crystal, symmetry, theory, result
Cl2NbP2Tl3, Fmm2, rev-vdW-DF2, cell volume per atom 30 Å3/atom
AsScZr2, Cmcm, MACE-MPA-0 (machine-learned potential), compression modulus 93 GPa